Computed values

Calculations on an O atom (bonded to H and C, and to Al of the surface; donating an H bond to O) of intact adsorbed acetylacetone (enol) on bare α-Al2O3(0001) (coverage 0.73 per nm²) with r2SCAN ΔSCF on r2SCAN+rVV10 geometries (remark: not checked against measurements; at best metastable, as a reacted form is lower) yield a core-level O 1s binding-energy shift (relative to O bonded to H and C in gaseous Hacac) of 1.56 eV, an initial-state part of the O 1s shift (relative to O bonded to H and C in gaseous Hacac) of 2.57 eV and a final-state (screening) part of the O 1s shift (relative to O bonded to H and C in gaseous Hacac) of -1.01 eV.